Calculated properties

Within r²SCAN, the potassium silver zirconium selenide KAg₃ZrSe₄ (No. 215) is found to have a lowest optical phonon at the zone centre (negative if imaginary) of 36.22 cm⁻¹.
PtPd₂Cu intermetallic (No. 123) was studied in HSE, where its lowest optical phonon at the zone centre (negative if imaginary) equals 130.4 cm⁻¹.